Calculated properties

| formula | space group | system | functional | remark | result |
|---|---|---|---|---|---|
| Mg2Pd4CdTl(201) surface | Pbam, no. 55 | - | RPBE | - | energy of hydrogen adsorption with the revised Perdew–Burke–Ernzerhof (RPBE) functional -0.29 eV |
| ZrTiB4(0001) surface | P6/mmm, no. 191 | - | r2SCAN+rVV10 | - | surface formation energy 4.29 J m⁻² |
| PbGe26Te27 | Fm-3m | - | HSEsol | - | total magnetic moment per atom 0.00 μB/atom |
| CsAsSe3(001) surface | P2_1, no. 4 | - | RPBE | relaxed again to a b axis 24% longer than its try's | energy of hydrogen adsorption with the revised Perdew–Burke–Ernzerhof (RPBE) functional 0.94 eV |
| Rb2TiTeO6 | Fm-3m, no. 225 | - | r²SCAN | - | bulk elastic modulus 164 GPa |
| La2Cu5Ga3 | P4mm, no. 99 | - | r²SCAN | - | volume 18.1 Å³ per atom |
| In7Te10 | R32 | interstitial Na | the study of a defect (r2SCAN+rVV10, against HSE06's band edges) | - | energy of formation of the defect with the Fermi energy at the gap centre, in the growth limit that favours it -0.17 eV; interstitial formation energy at mid-gap (elemental reference) -1.86 eV |
| NbRuB | Pmma, no. 51 | - | r²SCAN | - | formation energy -0.63 eV/atom |
| CaNi5Si3 | Pnma, no. 62 | - | r²SCAN | - | ρ_calc 6.00 g cm⁻³; E_compound − E_competing phases 12 meV atom⁻¹; cohesion energy 4.96 eV/atom; DOS at E_F 0.44 per eV per atom |
| K16Na16SnO3(TeO3)15 | P3, no. 143 | - | HSE06 | - | computed VBM–CBM gap 3.97 eV |
| KSbTe2 | R-3m, no. 166 | neutral point defect V_Sb, in the antimony-rich limit | r2SCAN+rVV10 | - | ΔE_f 2.50 eV |
| TiTaMo | C2/m | - | r2SCAN+rVV10 | - | total magnetic moment per atom 0.00 μB/atom |
| Ba4HfO6 | R-3c | - | r²SCAN | - | ρ_calc 6.80 g cm⁻³; E_compound − E_competing phases 58 meV atom⁻¹; cohesion energy 5.99 eV/atom |
| Ag2VO2(PO4) | C2/m, no. 12 | - | HSE06 | - | computed VBM–CBM gap 3.27 eV |
| Nb2Pd3Se8(010) surface | Pbam, no. 55 | - | r2SCAN+rVV10 | - | surface formation energy 0.42 J m⁻² |
| Mg4Mo2O9 | C2/c, no. 15 | - | r²SCAN | - | computed VBM–CBM gap 0.38 eV |